According to detailed balance with unit sticking on RPBE//rev-vdW-DF2, cyclo[C(CHCHO)CHCHCHCH](ads) on Rh(100) (remark: the same calculation in rev-vdW-DF2 missed its lab check on binding energies) has a log10 of the desorption rate constant in s⁻¹ (200 °C) of -8.0, a log10 of the desorption rate constant in s⁻¹ (300 °C) of -3.2 and a log10 of the desorption rate constant in s⁻¹ (400 °C) of 0.2.
At the detailed balance with unit sticking on RPBE//rev-vdW-DF2 level, HF adsorbed on Al-terminated D023-ZrAl3(110) (remark: the same calculation in rev-vdW-DF2 missed its lab check on binding energies; some starts fell apart, so it may be short-lived) shows a log10 of the desorption rate constant in s⁻¹ (200 °C) of 13.7, a log10 of the desorption rate constant in s⁻¹ (300 °C) of 13.8 and a log10 of the desorption rate constant in s⁻¹ (400 °C) of 13.8.
According to detailed balance with unit sticking on RPBE//rev-vdW-DF2, CH3OH adsorbed on Al/Cu-terminated η2-CuAl(001) (axes b < c < a) (remark: the same calculation in rev-vdW-DF2 missed its lab check on binding energies) has a log10 of the desorption rate constant in s⁻¹ (200 °C) of 12.0, a log10 of the desorption rate constant in s⁻¹ (300 °C) of 12.6 and a log10 of the desorption rate constant in s⁻¹ (400 °C) of 13.1.
At the detailed balance with unit sticking on RPBE//rev-vdW-DF2 level, CH3N(CH3)CH2CH2NCH2 adsorbed on Al-terminated Ni2Al3(10-11) (remark: the same calculation in rev-vdW-DF2 missed its lab check on binding energies) shows a log10 of the desorption rate constant in s⁻¹ (200 °C) of 2.7, a log10 of the desorption rate constant in s⁻¹ (300 °C) of 5.7 and a log10 of the desorption rate constant in s⁻¹ (400 °C) of 7.8.
At the detailed balance with unit sticking on optB88-vdW//rev-vdW-DF2 level, AlH3(N(CH3)3) adsorbed on Al/Cu-terminated θ-CuAl2(101) (remark: the same calculation in rev-vdW-DF2 missed its lab check on binding energies; a bond is so stretched that an adsorbate may be little more than its pieces) shows a log10 of the desorption rate constant in s⁻¹ (200 °C) of 5.6, a log10 of the desorption rate constant in s⁻¹ (300 °C) of 7.6 and a log10 of the desorption rate constant in s⁻¹ (400 °C) of 9.0.
At the detailed balance with unit sticking on optB88-vdW//rev-vdW-DF2 level, HCHO adsorbed on Ir(100) (remark: the same calculation in rev-vdW-DF2 missed its lab check on binding energies) shows a log10 of the desorption rate constant in s⁻¹ (200 °C) of 3.0, a log10 of the desorption rate constant in s⁻¹ (300 °C) of 5.6 and a log10 of the desorption rate constant in s⁻¹ (400 °C) of 7.3.
According to detailed balance with unit sticking on RPBE//rev-vdW-DF2, the Al(C2H5)2(acac) adsorbate on the aluminum-terminated NiAl (100) surface (acac: acetylacetonate) (remark: the same calculation in rev-vdW-DF2 missed its lab check on binding energies) has a log10 of the desorption rate constant in s⁻¹ (200 °C) of 8.7, a log10 of the desorption rate constant in s⁻¹ (300 °C) of 10.7 and a log10 of the desorption rate constant in s⁻¹ (400 °C) of 12.1.
According to detailed balance with unit sticking on r2SCAN+rVV10//rev-vdW-DF2, CH3OH on (131)-oriented C54 TiSi2 with a mixed Si/Ti terminating layer (crystal axes chosen so that a < b < c) (remark: the same calculation in rev-vdW-DF2 missed its lab check on binding energies) has a log10 of the desorption rate constant in s⁻¹ (200 °C) of 1.5, a log10 of the desorption rate constant in s⁻¹ (300 °C) of 4.0 and a log10 of the desorption rate constant in s⁻¹ (400 °C) of 5.7.
At the detailed balance with unit sticking on optB88-vdW//rev-vdW-DF2 level, Al(CH3CH(CH2)CH3)2(Me-amd) adsorbed on Al-terminated RuAl(100) (Me-amd: N,N'-dimethylacetamidinate) (remark: the same calculation in rev-vdW-DF2 missed its lab check on binding energies) shows a log10 of the desorption rate constant in s⁻¹ (200 °C) of 0.4.